According to DD-PBE0 on HSE06 geometries, the nitrogen-sulfur pair (N_C–S_C) in 4H-SiC (4H polytype, charge 0, spin 1/2, on the hexagonal site of C and the quasi-cubic site of C, about Cs symmetry, nucleus: C with 4 Si at 1.84 to 1.89 Å, 1.84 Å from the atom with the most spin) (remark: probably depends on the cell's size; rough, as it's sensitive to the k-mesh) has an isotropic ¹³C hyperfine coupling a of 47.3 MHz and an axial ¹³C hyperfine coupling b (A∥ = a + 2b) of 1.13 MHz.

At the HSE level, the boron-germanium pair (B_C–Ge_C) in cubic diamond (C) (charge 0, spin 1/2, about C3v symmetry, nucleus: C with 4 C at 1.53 to 1.54 Å, 3.69 Å from the atom with the most spin, mean of 3 alike) shows an isotropic ¹³C hyperfine coupling a of 8.40 MHz, an axial ¹³C hyperfine coupling b (A∥ = a + 2b) of 1.86 MHz, a net spin on the atom (in its Voronoi cell) of 0.012 electrons, a net s spin on the atom (in its PAW sphere) of 0.001 electrons and a net p spin on the atom (in its PAW sphere) of 0.008 electrons.